Computed values

| formula | theory | remark | thermodynamic energy threshold E_thr at 0 K [eV] |
|---|---|---|---|
| gas-phase reaction e + GeCl3(OAc) → GeCl2(OAc) + Cl⁺ + 2e | r²SCAN-D4//ωB97X-D3(BJ) | not checked against measurements | 16.68 |